First-principles data

1. In2Ga2S5Se [#5]: r2SCAN hole effective mass m_h* harmonically averaged over directions 0.716 m_e
2. α-SnO [P4/nmm]: r²SCAN+rVV10 lattice constant a 3.793 angstrom, unit-cell edge length c 4.763 angstrom; vs expt.: a = 3.803, c = 4.838 Å (black, litharge type)
3. Nb4Ru5Co [#12], (100) surface plane, 13.3 Å slab: r2SCAN workfunction 3.68 eV
4. HfPd2Cu [#139]: SevenNet-0 (machine-learned potential) volume per atom 15.7 Å3/atom
5. Sc5GeTe5 [#2], substitutional iodine on the tellurium site (site 3 of 3), 1-in-15 replacement: LDA DOS within ~0.4 eV of E_F 0.367 states/eV per atom
6. Ca2Y2Au3 [#166], (10-11) surface plane, 8.5 Å slab: PBEsol specific surface energy 0.86 J m⁻²
7. MnSnSb2O8 [#65]: r²SCAN-L (remark: not the ground state) DOS within ~0.4 eV of E_F 0.167 states/eV per atom, spin polarisation of the electronic states near the Fermi level 84.37 %, largest single-site spin moment (m_max) 4.348 μB
8. NaTl2MnCl6 [#87], neutral vacancy on the chlorine sublattice (next to 1 Mn), 30-site supercell, all Δμ = 0 relative to the elemental phases: r2SCAN formation energy E_f 1.20 eV
9. SrAuCuSi2 [#119]: PET-OMAD-S (machine-learned potential) enthalpy of formation -0.48 eV/atom
10. Mg2Cd2Se3Te [#160], (11-20) surface plane, 4.3 Å slab: r²SCAN+D3(BJ)-ATM electron affinity χ 3.30 eV
11. BNbO4 [F-43m], (110) surface, 8.1 Å film: PBEsol electron affinity χ 5.20 eV
12. LaRuCo2 [#160], substitutional calcium on the lanthanum site, 1-in-8 replacement: PBEsol lattice constant a 4.116 angstrom, unit-cell edge length c 14.85 angstrom, ⟨d⟩ from the doped site to its 2 NNs 2.811 angstrom, lattice volume change on a per-atom basis -0.379 %
13. Al4PAsSb2 [#160], neutral antimony on the phosphorus site, 32-site supercell, all Δμ = 0 relative to the elemental phases: LDA (remark: doubtful: it includes the strain energy of another functional's geometry) formation energy E_f 0.50 eV
14. LaNiRhSn2 [#129]: PET-OMat-S (machine-learned potential) lowest optical phonon frequency at Γ (imaginary shown as negative) 51.01 cm⁻¹
15. Cs2Cd2OSe2 [C2/m]: LDA (remark: doubtful: it includes the strain energy of another functional's geometry) enthalpy of formation -1.09 eV/atom
16. Ta4NbW [#123], (110) surface plane, 9.2 Å slab: HSE06 calculated band gap 0.00 eV
17. TaCo2 [Fd-3m], Re substituting for Co, 1 in 16: PBEsol+DMFT largest lasting magnetic moment of any d shell in the paramagnetic regime 0.257 μB, maximum instantaneous local moment of a d shell 1.482 μB
18. In2AlGaSe4 [#6]: AM05 calculated band gap 1.07 eV
19. SnSi5 [Cmc21], neutral Sn interstitial, 36-atom cell, Sn-rich: r²SCAN+SOC (remark: doubtful: it includes the strain energy of another functional's geometry) formation energy E_f 1.68 eV
20. lead ferrotantalate (Pb2FeTaO6) [#87], (100) surface plane, 5.6 Å slab: LDA+U+SOC (remark: not the ground state; doubtful: it includes the strain energy of another functional's geometry) specific surface energy 0.62 J m⁻²
21. AcAlS3 [#12], substitutional chlorine on the sulfur site (next to 2 Al), 1-in-18 replacement: r2SCAN ΔE_sub 1.33 eV
22. TiP2O6F2 [#147]: r²SCAN+D3(BJ) lattice constant a 5.072 angstrom
23. Fe4P2O11 [#2]: PBEsol (remark: not the ground state) enthalpy of formation -1.65 eV/atom
24. Hg2Mg3STe3Se [#6]: MACE-MPA-0 (machine-learned potential) enthalpy of formation -0.67 eV/atom
25. CaPd2Sn [#194]: SevenNet-0 (machine-learned potential) (remark: without LO-TO splitting) highest phonon wavenumber at q = 0 (without LO–TO splitting) 166 cm⁻¹
26. Ti4Nb4Zn [I4/mmm], (100) surface, 9.4 Å film: LDA calculated band gap 0.00 eV
27. ordered In0.5Al0.5Se [#2]: r2SCAN volume per atom 28.1 Å3/atom
28. Sr2PtNSb [P4/mmm], neutral N vacancy, 30-atom cell: LDA DOS within ~0.4 eV of E_F 0.393 states/eV per atom
29. Na2Sb2SeS3 [#6]: HSE06 strong-absorption edge at α = 10 × 10⁴ cm⁻¹ 2.521 eV, R(589 nm) 29.15 %, refractive index at 589 nm 3.345, optical constant k at λ = 589 nm 0.079, refractive index at 193 nm 1.639, optical constant k at λ = 193 nm 2.016
30. Sc2Cu2Bi [#127], (101) surface plane, 10.0 Å slab: r²SCAN+SOC (remark: doubtful: it includes the strain energy of another functional's geometry) specific surface energy 1.25 J m⁻²
31. Ba2Pt5Ga4 [#69], substitutional cadmium on the gallium site, 1-in-12 replacement: PET-OMat-S (machine-learned potential) ΔE_sub 0.79 eV
32. ZrGe2N4 [I-42d]: WC (remark: doubtful: it includes the strain energy of another functional's geometry) enthalpy of formation -0.52 eV/atom